Calculated properties

| formula | space group | theory | remark | a-axis length [angstrom] | length of lattice vector c [angstrom] |
|---|---|---|---|---|---|
| tetragonal NbAu6Ni | P4/mmm | DFT-r2SCAN | doubtful: two programs disagree under PBEsol | 4.090 | 8.029 |